Calculated properties

At the HSE06 level, PdNiTe (010) [Pnma] (thickness t = 5.6 Å) shows a workfunction of 4.78 eV.